With PBEsol on HSE06 geometries, we obtain for the (Zn<sub>Al</sub>–F<sub>O</sub>) defect complex in sapphire (alumina) (charge -1, spin 1/2, about C1 symmetry, nucleus: Al with 5 O at 1.81 to 2.02 Å and 1 F at 2.10 Å, 2.84 Å from the atom with the most spin) (remark: this charge is never the stable one; the isotropic part lacks core polarization) an isotropic ²⁷Al HFCC of 66.8 MHz and a ²⁷Al anisotropic hyperfine constant b (A∥ = a + 2b) of 3.43 MHz.